{"compound": "V2MoPd", "space_group": "P4/mmm", "system": "(110) surface, 10.8 Å film", "method": "hybrid DFT (HSE06)", "electron work function [eV]": 4.37}
{"compound": "Fe5Co6Al intermetallic", "system": "(001) slab, ~12 Å thick ({110} of the parent cubic lattice)", "method": "DFT (r2SCAN)", "electron work function [eV]": 4.97}
{"compound": "Mn2Pt5Zn intermetallic", "system": "(100) slab, ≈8-Å-thick layer, film plane {110} in the underlying cubic frame, outermost Mn exchanged for Fe", "method": "hybrid DFT (HSE06)", "electron work function [eV]": 4.64}
{"compound": "Ge3Si3VW2 (110)", "space_group": "#107", "system": "4.6 Å thin film", "method": "DFT (r2SCAN)", "electron work function [eV]": 4.54}
{"compound": "indium gold antimonide (InAu2Sb)", "space_group": "#59", "system": "(100) surface, 8.8 Å thin film", "method": "DFT (PBEsol)", "electron work function [eV]": 4.47}
{"compound": "BaIrRh2In4 intermetallic", "space_group": "#166", "system": "(10-10) surface, 3.9 Å thin film", "method": "DFT (r2SCAN)", "electron work function [eV]": 3.80}
{"compound": "V3CrSe8", "space_group": "R-3m", "system": "sheet, 2 layers", "method": "r²SCAN+rVV10", "electron work function [eV]": 5.59}
{"compound": "Co4PtNi intermetallic", "space_group": "#191", "system": "(11-20) surface, 8.0 Å thin film", "method": "HSE12s", "remark": "doubtful: the cells may be in different spin or electronic states, so their differences needn't come from the stated change", "electron work function [eV]": 4.57}